Q: What does DFT-HSE06 give for interstitial H near the interface of SiO2 on the polar faces of 4H-SiC (model 3) (5.0 Å into the 4H-SiC from interface 1, the Si face, (0001), of 4H-SiC against SiO2, bonded to 1 C + 1 Si at charge +1, bonded to 4 Si at charge -1) (remark: one site in one model; shallow levels aren't counted; its depth differs with its charge)?
A: The thermodynamically stable charge state with E_F at the 4H-SiC valence band maximum is 1 e and the stable charge state at the CBM of 4H-SiC is -1 e.